First-principles data

At the PBE level, tetragonal SrSnO3 (under 7.5 GPa pressure) shows an enthalpy relative to the Pm-3m phase of -43.59 meV per atom. According to PBEsol, orthorhombic Al2 In1 N5 Sc2 in Immm (uniaxially strained by -3% along [100]) has an electron band mass of 0.65 mₑ.